DFT results

MgZr2In7 (space group P4/m, #83) by r²SCAN → calculated energy gap 0.00 eV